Computed values

Formula & Space group & Theory & Mean Bader charge on arsenic atoms [e] & Mean Bader charge on phosphorus atoms [e] \\
\hline
AsP & C2/m, no. 12 & r²SCAN+rVV10 & 0.15 & -0.15 \\